Computed values

Q: What does r²SCAN give for the V-O pair (V on Cu's site and interstitial O) in Cu (space group Fm-3m) (108-site supercell, 4.09 Å apart, sharing 1 host neighbour, O beside 6 Cu)?
A: The atomic magnetic moment of vanadium is 2.01 Bohr magnetons and the atomic magnetic moment of oxygen is 0.00 Bohr magnetons.

Task: estimate the RPBE on r2SCAN geometries result for vanadium diffusion via vacancies in hexagonal Ti₂AlN (space group P6₃/mmc, No. 194) (substitutional on the Al site, paired with V_Al).
Answer: local magnetic moment on V in the most stable configuration 1.27 Bohr magnetons